Calculated properties

* ordered Sc₀.₅In₀.₅N (R3̄m, No. 166), (101̄0)-plane biaxial strain: +1.2%: GGA-PBEsol strain along the (101̄0) plane normal -0.695 %